| Formula | System | Functional | Remark | Result |
|---|---|---|---|---|
| aqueous cleavage of the Si-O bond of Si(OH)3-OH by water (helped by NH4⁺) | explicit solvation by 3 further H2O, 1 mol dm⁻³ etchant, by an associative mechanism | ωB97M-V/SMD//B3LYP-D4 | this method missed its lab check; in ωB97M-V/SMD it lies below a neighboring minimum, so is no barrier from that side | relative Gibbs energy of TS1 (Si-O bond forming and H transfer, 25 °C, separated reactants taken as zero) 88.0 kJ mol⁻¹; ΔG(TS2, Si–O cleavage + H transfer) vs. separated reactants at 25 °C 85.7 kJ mol⁻¹ |
| oxidation of Si(SiH₃)₂F-H at its Si-H bond by H₂O₂ with added NH₃ in aqueous solution (cluster model of Si) | 3 extra waters included explicitly, relative to the preassociated etchant at 1 M, multistep oxidation path | r2SCAN-D4/SMD//B3LYP-D4 | this method missed its lab check; no saddle was found, so a constrained structure stands in for it | relative Gibbs energy of TS1 (Si-O bond forming and H transfer, 25 °C, separated reactants taken as zero) 33.2 kJ mol⁻¹ |
| Si-C bond breaking by acid hydrolysis (H₃O⁺, aqueous) in the Si(OH)₃-CH₃ cluster model of a low-dielectric-constant organosilicate | no explicit water beyond the model, etchant concentration 1 mol·L⁻¹, direct mechanism, no adduct formed | DLPNO-CCSD(T)/CBS//B3LYP-D4 plus ωB97M-V/SMD solvation | this method missed its lab check; with so few waters the separated reactants lie too high, so the etchant seems too reactive | G(TS1) − G(separated reactants) for H transfer at 25 °C 132.0 kJ mol⁻¹; Gibbs free energy of the intermediate (bond intact) relative to the separated reactants at 25 °C 107.2 kJ mol⁻¹; Gibbs energy of the second transition state relative to the separated reactants (Si-O forms and Si-C breaks, 25 °C) 121.8 kJ/mol; ΔG of the product complex vs. separated reactants (25 °C) -38.4 kJ mol⁻¹ |
| oxidative attack of peracetic acid on the Ge–Si bond of Ge(OH)₃–SiH₃ (a cluster mimicking SiGe) in aqueous medium | with 3 extra water molecules treated explicitly, 1 mol L⁻¹ etchant, oxidation via a multistep mechanism | PBE0-D3(BJ)/SMD//B3LYP-D4 | this method missed its lab check | Gibbs energy of the first transition state relative to the separated reactants (Si-O forms, Ge-Si breaks and 3 H transfers, 25 °C) 60.5 kJ/mol; ΔG of INT relative to isolated reactants at 25 °C (bond broken, vacated site empty) 20.9 kJ mol⁻¹; Gibbs energy of the second transition state relative to the separated reactants (Ge-O forms, O-O breaks and H transfer, 25 °C) 36.9 kJ/mol |
| Sn-O bond breaking by H₂O₂(aq), without O-O scission, in SnO₂ modeled as a Sn(OH)₃-OSn(OH)₃ cluster | 3 additional explicit water molecules, 1 M etchant, pathway in which the metal first binds the incoming group | ωB97M-V/SMD//B3LYP-D4 | this method missed its lab check; no saddle was found, so a constrained structure stands in for it; includes the metal's uptake of water; the metal may hold too few waters; forms with a further bridge, which can be much lower, were left out | G(TS1) − G(separated reactants) for Sn–O formation at 25 °C -58.8 kJ mol⁻¹ |
| aqueous cleavage of the Ge-O bond of Ge(GeH3)2(OH)-OGeH3 (a cluster model of germanium's native oxide) by H2O2 (keeping its O-O bond) | explicit solvation by 3 further H2O, 1 mol dm⁻³ etchant, by an associative mechanism | LC-ωPBE-D3(BJ)/SMD//B3LYP-D4 | this method missed its lab check; in ωB97M-V/SMD it lies below a neighboring minimum, so is no barrier from that side | Gibbs energy change at 25 °C on going from the separated reactants to transition state 1 (Ge-O formation accompanied by 2 H transfers) 89.4 kJ mol⁻¹; G_rel of the 2nd TS (H transfer, 25 °C, reference: reactants at infinite separation) 90.8 kJ mol⁻¹ |
| aqueous cleavage of the Ge-Ge bond of Ge(OGeH3)(GeH3)2-GeH3 (a cluster model of germanium under its native oxide) by water | neat H₂O, associative path, 3 added explicit H₂O | ωB97M-V/C-PCM//B3LYP-D4 | this method missed its lab check; in ωB97M-V/SMD it lies below a neighboring minimum, so is no barrier from that side | relative Gibbs energy of TS1 (Ge-O bond forming and H transfer, 25 °C, separated reactants taken as zero) 133.1 kJ mol⁻¹; Gibbs energy ΔG of transition state 3 (hydrogen transfer step) with respect to infinitely separated reactants at 25 °C 133.4 kJ mol⁻¹ |
| aqueous oxidation of the Si-H bond of SiH-H on an edge of a ten-atom cage cut from silicon and capped with H, as on a (100) face (a cluster model of silicon) by ClO⁻ | with 3 extra water molecules treated explicitly, 1 mol L⁻¹ etchant, oxidation via a multistep mechanism | LC-ωPBE-D3(BJ)/SMD//B3LYP-D4 | this method missed its lab check; in ωB97M-V/SMD it lies below a neighboring minimum, so is no barrier from that side | G(TS1) − G(separated reactants) for Si–O formation at 25 °C 55.3 kJ mol⁻¹ |